At the AM05 level, Zn5HgSe6 (space group No. 156) (remark: doubtful: it includes the strain energy of another functional's geometry) shows an E_form of -0.56 eV/atom.

According to r²SCAN, Ni4Al2BiSb (space group No. 6) (remark: doubtful: it includes the strain energy of another functional's geometry) has an E_form of -0.19 eV/atom.

According to PBE, CoNiCu (space group No. 42) has an E_form of 0.13 eV/atom.

According to PBE+U, Mn2Tl2O5 (space group No. 36) has an E_form of -1.40 eV/atom.

According to rev-vdW-DF2, GaAlAsSb (space group No. 25) has an E_form of -0.26 eV/atom.

At the r²SCAN level, AgIn3 (space group No. 123) shows an E_form of 0.01 eV/atom.

According to PBE, CrCo10Cu4Sn5 (space group No. 166) has an E_form of 0.08 eV/atom.

At the PBE+U level, PrSm2NiO6 (space group No. 36) shows an E_form of -3.10 eV/atom.